Computed values

When the surface step CH₃C(CH)CHC(CH₂)CH₃* + O* → CH₃C(CH)CHC(CH)CH₃* + OH* on the (10-15) face of ruthenium is calculated with rev-vdW-DF2 (remark: this method missed its lab check), the activation barrier from reactants adsorbed at infinite separation is 1.48 eV.
When conversion of surface-bound cyclo[C(CHCH)CHCHCHCH] to cyclo[C(CCH)CHCHCHCH] by O adatoms, with OH* as co-product, on Mo(110) is calculated with rev-vdW-DF2 (remark: this method missed its lab check), the activation barrier from reactants adsorbed at infinite separation is 1.75 eV.